DFT results

Zn3Al3AsP2S3 in Cm; mTASK (remark: doubtful); conduction-band effective mass: 0.36 m0
InAl5P5Sb in Cm; DFT-r2SCAN; computed largest gap near EF: 1.099 eV; computed HOMO-LUMO energy gap ΔEHL: 1.099 eV